Computed values

According to SCAN, alpha′-InAg3 in Pm-3m has an average band velocity magnitude at EF of 12.71 10⁵ m/s. At the LDA level, SnNiCoSi in P4mm shows an average band velocity magnitude at EF of 3.482 10⁵ m/s. At the r2SCAN level, CuNi3 in Pm-3m (at 8 GPa) shows an average band velocity magnitude at EF of 3.610 10⁵ m/s and a maximum site-projected spin moment of 0.598 μ_B. According to LDA, L11 CuNi has an average band velocity magnitude at EF of 3.641 10⁵ m/s. According to WC, B2 PdCu in Pm-3m (at 12 GPa) has an average band velocity magnitude at EF of 3.797 10⁵ m/s, a Drude plasma energy ħω_p averaged over directions of 6.270 eV and a directionally averaged resistivity–mean free path product of 7.958 10⁻¹⁶ Ω m². At the PBEsol level, B2 AuZn (remark: doubtful) shows an average band velocity magnitude at EF of 14.83 10⁵ m/s. At the PBEsol level, NaCl-type AgF ((110)-plane biaxial strain: -1%) shows an average band velocity magnitude at EF of 2.168 10⁵ m/s, a strain energy of -0.197 meV atom⁻¹ and a mean in-plane normal stress in the tension-positive convention of 0.114 GPa. At the LDA level, RuSi in Fm-3m shows an average band velocity magnitude at EF of 3.650 10⁵ m/s and an energy per atom referenced to the P213 structure of 702.6 meV atom⁻¹. At the LDA+SOC level, Sb in Pm-3m (at 2 GPa) shows an average band velocity magnitude at EF of 15.85 10⁵ m/s. At the PBE level, TlCdAg2 in Pmm2 (-3% strain along the [100] axis, no transverse cell relaxation) (remark: doubtful) shows an average band velocity magnitude at EF of 9.633 10⁵ m/s and a strain energy of 5.019 meV atom⁻¹. At the WC level, L12-ordered CuAu3 shows an average band velocity magnitude at EF of 9.359 10⁵ m/s. According to r2SCAN, Li3Hg in I4/mmm has an average band velocity magnitude at EF of 8.285 10⁵ m/s. At the PBE level, TaScLa2 in Pmm2 (remark: doubtful) shows an average band velocity magnitude at EF of 2.425 10⁵ m/s. According to PBE, CaS3 in Pmm2 has an average band velocity magnitude at EF of 12.95 10⁵ m/s. According to PBE+D3, fcc Ca has an average band velocity magnitude at EF of 3.772 10⁵ m/s. At the r2SCAN level, Au in Fm-3m shows an average band velocity magnitude at EF of 14.26 10⁵ m/s, an isotropic shear modulus μ (Hill approximation) of 19.33 GPa, a Hill Young's modulus EH of 55.66 GPa, an elastic constant C11 of 170.2 GPa, an elastic constant C12 of 147.1 GPa and an elastic constant C44 of 27.26 GPa. As measured, Au (Fm-3m) has a shear modulus of 27.6 GPa (fcc, 293 K), a Young's modulus of 78 GPa (fcc), a C11 of 186 GPa (single crystal, 298 K, adiabatic), a C12 of 163.1 GPa (fcc, 298 K) and a C44 of 42 GPa (fcc, 298 K).